crystal & space group & system & theory & remark & result \\
\hline
clean α-Al$_{2}$O$_{3}$(0001) & - & Ti atom (bonded to 4 O, and to 3 O of the surface) of intact adsorbed Ti(OiPr)4, surface concentration Γ = 0.73 nm⁻² & r2SCAN ΔSCF on r2SCAN+rVV10 geometries & not checked against measurements; less sure for a transition metal in a compound & initial-state part of the Ti 2p3/2 shift (relative to Ti bonded to 4 O in gaseous Ti(OiPr)4) 2.80 eV \\
amorphous In-Ga-Zn oxide (In:Ga:Zn = 2:1:1) & - & In atom (bonded to 6 O; 3.49 Å from the defect) at interstitial H (charge +1; as a hydroxyl; nearest metals Zn at 2.4 Å, Ga at 2.5 Å, In at 2.7 Å, Zn at 2.8 Å and Ga at 3.1 Å) & r2SCAN & such values missed their lab check, which had only other elements; a learned potential made the glass & quadrupole coupling C_Q of ¹¹⁵In 238 MHz; field-gradient asymmetry η 0.88 \\
polar orthorhombic (Pca21) HfO2 with Sn on 18.8% of the cation sites & - & stress-free, one quasi-random Hf26Sn6O64 cell, uniform polarization reversal with the polar and spacer layers swapping roles & r2SCAN & the same calculation in r2SCAN+rVV10 missed its lab check; real films switch at far lower fields & intrinsic coercive field from the path's steepest slope (forward) 18.2 MV/cm; intrinsic coercive field from the path's steepest slope (backward) 19.8 MV/cm \\
the gas-phase dissociative electron attachment e⁻ + CrO2Cl → CrO2⁻ + Cl & - & - & CCSD(T)//ωB97X-D3(BJ) & not checked against measurements; some of this molecule's thresholds have a large triples correction; spin-contaminated & thermochemical threshold energy at 0 K 1.25 eV \\
non-crystalline In–Ga–Zn oxide with [In]:[Ga]:[Zn] = 5:1:6 & - & Zn atom (bonded to 4 O at 1.95 to 1.99 Å), pristine, quenched model 4 & HSE06 on r2SCAN geometries & such values missed their lab check; a learned potential made the glass; the sign means little, as η is near 1 & quadrupole coupling C_Q of ⁶⁷Zn 13.6 MHz \\
methylated amorphous SiO$_{2}$ with 2.8 Si-CH$_{3}$/nm² and 1.4 OH/nm² (model of SiOCH) & - & bis(ethylcyclopentadienyl)ruthenium adsorbed on a full inhibitor layer of benzoic acid (bound by PhCOOH + OH* → C7H5O2* + H2O; 0.7 per nm²), 1.45 nm² periodic slab model & rev-vdW-DF2//r2SCAN+rVV10 & not checked against measurements; one patch of a glass that a learned potential made; the slab may have a lower form & molecular adsorption energy (negative if bound) -0.75 eV \\
hydrogen-terminated Si(001)-2×1 surface, in-plane strain +1.5% (positive = tensile) & - & reaction SiCl2(g) + H* → SiHCl2* (insertion in a surface bond) at a surface Si atom, 2.44 nm² simulation cell & transition-state theory on rev-vdW-DF2//r2SCAN+rVV10 & not checked against measurements & log10 of the rate of crossing the barrier in s⁻¹ (from the gas at 1 Torr, per free site, 400 °C) 0.3; log10 of the rate of crossing the barrier in s⁻¹ (from the gas at 1 Torr, per free site, 600 °C) 0.7; log10 of the rate of crossing the barrier in s⁻¹ (from the gas at 1 Torr, per free site, 800 °C) 0.9; log10 of the rate of crossing the barrier in s⁻¹ (from the gas at 1 Torr, per free site, 1000 °C) 1.1; log10 of the rate constant of crossing the barrier in s⁻¹ (from the adsorbed state, 400 °C) 7.4; log10 of the rate constant of crossing the barrier in s⁻¹ (from the adsorbed state, 600 °C) 8.5 \\
amorphous In-Ga-O with In:Ga = 1:5 & - & O atom (bonded to 3 Ga; 3.57 Å from the defect) at interstitial H (charge -1; as a hydroxyl; nearest metals Ga at 2.4 Å, Ga at 2.7 Å, In at 2.7 Å, Ga at 2.9 Å and Ga at 3.6 Å) & r2SCAN & not checked against measurements; a learned potential made the glass; metals trap two of the electrons, and in HSE06 such forms are almost never as stable as charge +1; includes a lasting rearrangement of the glass; without the cell's charged background, about 0.2 eV higher per unit of positive charge; with the core hole its sign may differ & initial-state O 1s binding-energy shift (relative to its element's mean in the defect-free film) -0.79 eV; initial-state O 1s binding-energy shift (relative to the same atom without the defect) -0.49 eV \\
W(110) (clean surface) & - & reaction MoCl5 → MoCl5* (between the inhibitors) at a full inhibitor layer of ethanol (bound by EtOH → C2H5O* + ½ H2; 6.7 per nm²), 1.48 nm² supercell, gas pressure 10 Pa & transition-state theory on optB88-vdW//r2SCAN+rVV10 & not checked against measurements; each molecule is taken to wait as the bound ion; from a constrained structure, not a true saddle; the adsorbed precursor is ionized, so this holds only at about one per cell; the inhibitors move aside, over an unknown barrier; the product can fall back, so it assumes a further step that takes 1 s; the top may be a constrained point on the way into the layer; with estimated vibrations & log10 of the net rate per site in s⁻¹, ignoring competing reactions (250 °C) -8.6; log10 of the net rate per site in s⁻¹, ignoring competing reactions (400 °C) -7.1; log10 of the net rate per site in s⁻¹, ignoring competing reactions (550 °C) -7.9 \\
polar orthorhombic (Pca21) Hf0.5Zr0.5O2 with Sn on 6.25% of the cation sites and uncompensated vacancies on 3.12% of the O sites & - & stress-free, one quasi-random Hf15Zr15Sn2O62 cell, single domain, axis 1 the long one and 3 along the polarization as counted from fluorite & LDA & not checked against measurements & piezoelectric constant d33 -2.5 pm/V; piezoelectric constant d31 -1.7 pm/V; piezoelectric constant d32 -3.3 pm/V; piezoelectric constant d15 -2.5 pm/V; piezoelectric constant d24 8.3 pm/V; piezoelectric constant d33,f of a clamped film (along c) -4.13 pm/V \\
the reaction Al(C2H5)F* → AlF* + C2H5* on Al/Ni-terminated NiAl(110) & - & - & rev-vdW-DF2 & this method missed its lab check; the saddle has no imaginary mode on a rigid slab & activation barrier from the adsorbed reactant 0.85 eV \\
gaseous Mo(NtBu)2Cl2 & - & name: bis(tert-butylimido)dichloromolybdenum & binary-encounter-Bethe (BEB) theory on Hartree-Fock orbitals with an ωB97M-V threshold & not checked against measurements; Hartree-Fock's electronic state may differ from DFT's & total electron-impact ionization cross section at 10 eV 0.154 Å²; total electron-impact ionization cross section at 12 eV 0.713 Å²; total electron-impact ionization cross section at 15 eV 3.20 Å²; total electron-impact ionization cross section at 20 eV 10.6 Å²; total electron-impact ionization cross section at 30 eV 21.7 Å²; total electron-impact ionization cross section at 50 eV 31.3 Å² \\
C & Fd-3m & Cd on C's site, with the pure elements as reservoirs & r2SCAN with HSE06 band edges & not converged with the cell's size; not checked against measurements & formation energy with Fermi level in mid gap 15.72 eV; most stable charge with Fermi level in mid gap 0.00 e \\
Si$_{2}$N$_{2}$O (disilicon dinitride oxide) & Cmc2$_{1}$ & defect pair of an O vacancy and Si-site B, charge 0, spin 1/2, about C1 symmetry, nucleus: O with 2 Si at 1.62 Å, 4.21 Å from the atom with the most spin & HSE06 & - & isotropic ¹⁷O hyperfine coupling a -3.28 MHz; axial ¹⁷O hyperfine coupling b (A∥ = a + 2b) -0.73 MHz; quadrupole coupling eQVzz/h of ¹⁷O -5.36 MHz; field-gradient asymmetry η 0.06; net spin on the atom (in its Voronoi cell) 0.005 electrons; net p spin on the atom (in its PAW sphere) 0.003 electrons \\
zinc-blende SiGe & F-43m & P on Ge's site next to a vacancy of Si, an ordered alloy, charge 0, spin 1/2, about Cs symmetry, nucleus: Si with 4 Ge at 2.39 to 2.41 Å, 2.4 Å from the atom with the most spin, mean of 2 alike & HSE06 & the isotropic part lacks core polarization & isotropic ²⁹Si hyperfine coupling a -8.88 MHz; axial ²⁹Si hyperfine coupling b (A∥ = a + 2b) -4.25 MHz \\
M-phase (P21/c) Hf$_{0.5}$Zr$_{0.5}$O$_{2}$ (-111) film with 6 layers of metal ions and vacuum on both sides & - & Hf and Zr in alternate planes, bare, doped with 1 Si for Hf per 44 Å² cell, dopants in the outermost cation layer & r2SCAN on r2SCAN+rVV10 geometries & the same calculation in r2SCAN+rVV10 missed its lab check & segregation energy from the film's middle (negative if favorable) -1.113 eV per Si \\
free pair of neutral magnesium and scandium atoms & - & most stable electronic state found within the spin-unrestricted approach & scalar-relativistic PBE0 & unlike r2SCAN's & net number of unpaired spins (1.8 Å apart) 3; net number of unpaired spins (2 Å apart) 3 \\
amorphous SiOCN with 11 at.% H (Si$_{40}$O$_{40}$N$_{18}$C$_{10}$H$_{14}$ model) & - & reaction Si-N + H2O → Si-OH + H-N of one molecule with one Si-N bond, at one 1.75 Å bond picked for a low product, with the attacked Si bonded to 2 O and 2 N, and the leaving N to 3 Si at angles of 125° and 126° to the bond, before the molecule comes & r2SCAN+rVV10 & the glass is a bond-switching model & Bader charge of the attacked Si 3.18 e; Bader charge of the leaving N -2.29 e \\
Fd-3m diamond doped to a level of 2.8×10²¹/cm³ by replacing 1.56% of its C with N & - & non-SOC calculation, ordered array of charge-neutral dopants, undoped r2SCAN cell parameters, dopant point group 3m & LAK on r2SCAN geometries & not checked against measurements & computed mean energy of the majority-spin impurity band in the gap (above the valence band edge) 2.41 eV; computed bottom of the majority-spin impurity band in the gap (above the valence band edge) 2.01 eV; computed top of the majority-spin impurity band in the gap (above the valence band edge) 2.56 eV; filling of the majority-spin impurity band in the gap 100 %; share on N of the majority-spin impurity band in the gap 27 %; share on N's neighbors of the majority-spin impurity band in the gap 48 % \\
Cl at the Σ9 (221)[1-10] symmetric tilt grain boundary in fcc Cu & - & occupying Cu lattice sites, 1.3 solutes per nm² & r2SCAN + Landauer transport & this method missed its lab check on pure metals' clean boundaries; may not be converged & specific resistance added to the clean boundary's 0.194 fΩ m²; specific resistance 0.442 fΩ m²; mean electron reflection probability 33.5 %; Landauer conductance per area 0.7580 ×10¹⁵ S/m² \\
the gas-phase reaction TeMeBr → TeMe + Br & - & - & ωB97M-V//PBE0-D3(BJ) in PySCF & spin-orbit coupling is treated only roughly & bond dissociation enthalpy at 298 K 201.6 kJ/mol \\
gaseous TiCp(NMe2)⁻ & - & quartet, anion of: (cyclopentadienyl)(dimethylamido)titanium & ωB97X-D3(BJ) & a ground state's spin is unsure; more diffuse functions might bind the anion more & Ti-C distance (center to ligand) 2.364 Å; Ti-N distance 2.043 Å; Cp-Ti-N angle 179 degrees \\
2H-WS$_{2}$ (P63/mmc) substitutionally doped with bromine to 5.7×10²⁰ cm⁻³ (1.56% of the sulfur sites) & - & bulk layered structure, periodically repeated neutral impurities, r2SCAN+rVV10 lattice of the pure host, spin-orbit coupling not included & r2SCAN on r2SCAN+rVV10 geometries & not checked against measurements & shift on doping of the lowest level into which the conduction band edge splits (majority spin) -0.164 eV; spectral weight of the lowest level into which the conduction band edge splits (majority spin) 29 %; shift on doping of the second-lowest level into which the conduction band edge splits (majority spin) -0.066 eV; spectral weight of the second-lowest level into which the conduction band edge splits (majority spin) 55 % \\
B$_{2}$H$_{6}$/a-InGaZnO$_{4}$, clean amorphous surface & - & adsorbed without dissociation, 0.86/nm² & r2SCAN+rVV10 & one small patch, and a learned potential made the glass; at best metastable, as a reacted form is lower in r2SCAN+rVV10 & shortest bond from adsorbate H to surface Zn 1.87 Å; largest change in B-H bond length on adsorption 0.053 Å \\
the gas-phase ion-pair formation e⁻ + InBr3(C2H4) → InBr2(C2H4)⁺ + Br⁻ + e⁻ & - & - & PBE0-D3(BJ)//ωB97X-D3(BJ) & not checked against measurements & thermochemical threshold energy at 0 K 7.07 eV \\
Ru impurity in the Σ19 (116)[1-10] symmetric tilt boundary of bcc molybdenum & - & occupying Mo lattice sites, 3.27 solutes per nm² & r2SCAN & - & shortest Ru-Mo distance 2.52 Å; Bader charge of the Ru solute -1.03 e; expansion normal to the boundary, relative to the clean one -0.13 Å \\
the gas-phase dissociation BH(AsH3)⁻ (rearranged) → BH⁻ + AsH3 & - & - & ωB97M-V//ωB97X-D3(BJ) & not checked against measurements & dissociation energy at 0 K 3.90 eV \\
CuAl$_{2}$ (copper dialuminide) & I4/mcm & interstitial F atom, HF and H$_{2}$ partial pressures of 1 bar each, compound formation neglected & r2SCAN & not checked against measurements & log10 of the solubility in F atoms per host atom (800 °C) -2.9 \\
the gas-phase reaction Hf(NEt2)4 → Hf(NHEt)(NEt2)3 + C2H4 & - & - & PBE0-D3(BJ) & not checked against measurements & activation enthalpy at 298 K (one step) 258.3 kJ/mol; activation entropy at 298 K and 1 bar (one step) -15 J/(mol K) \\
gas-phase dissociative electron attachment e⁻ + TeH(SMe) → TeH⁻ + SMe & - & - & ωB97M-V//ωB97X-D3(BJ) & not checked against measurements & thermochemical threshold energy at 0 K 0.04 eV \\
ligand substitution [Hf(OH)$_{2}$(H$_{2}$O)$_{6}$]²⁺ + C$_{4}$H$_{6}$O$_{6}$ ⇄ [Hf(C$_{4}$H$_{4}$O$_{6}$)(H$_{2}$O)$_{6}$]²⁺ + 2 H$_{2}$O in aqueous medium & - & ligand, in any protonation state: L-tartrate & ωB97M-V/C-PCM//B3LYP-D4 with no outer waters & not checked against measurements, and ωB97M-V/SMD's mean absolute error on binding constants is 8.1 log units & log10 of the equilibrium constant at 25 °C 5.0 \\
hydroxylated monoclinic HfO2(-111), with 2.3 terminal OH and 2.3 bridging OH per nm² & - & band of the skeletal bend at C bonded to two C and N (mixed with the skeletal bend at CH bonded to two C; the 2nd highest in wavenumber of 4 such; one mode per cell) at the reacting site after the step OH* + aniline → NHPh* + H2O, 1.3 nm² cell & rev-vdW-DF2 & such values missed their lab check in r2SCAN+rVV10; the product may have lower forms & harmonic wavenumber 540 cm-1 \\